First-principles data

Compound & Symmetry & System & Method & Result \\
\hline
hexagonal ordered Sn$_{0.5}$Ge$_{0.5}$ & P6$_{3}$mc & - & r2SCAN+D3(BJ) & electronic density of states near the Fermi level (within about 0.2 eV) 0.018 states/eV per atom \\
hexagonal ordered Ge$_{1.5}$Si$_{1.5}$N$_{4}$ & P$\bar{6}$ & neutral vacancy on the N sublattice (V$_\text{N}$) (next to 3 Si), 28-atom cell, from the pure elements & MACE-MPA-0 (machine-learned potential) & formation enthalpy 4.5 eV \\